First-principles data

Calculations on gaseous CH2CHCCH2 with ωB97M-V//ωB97X-D3(BJ) (remark: not checked against measurements) yield an adiabatic electron affinity Eea of 0.69 eV.
Calculations on gaseous CH3C(CH2)C(CH2)2 with ωB97M-V//ωB97X-D3(BJ) (remark: not checked against measurements) yield an adiabatic electron affinity Eea of 0.65 eV.
With r²SCAN-D4//ωB97X-D3(BJ), we obtain for gaseous ZrCp(OH)3 (name: (cyclopentadienyl)trihydroxozirconium) (remark: not checked against measurements; the ion is at best metastable) an adiabatic electron affinity Eea of -0.35 eV and an anion VDE of 0.84 eV.
With r²SCAN-D4//ωB97X-D3(BJ), we obtain for gaseous TeF (name: tellurium monofluoride) (remark: this method's mean absolute error is over its lab check's limit) an adiabatic electron affinity Eea of 2.07 eV.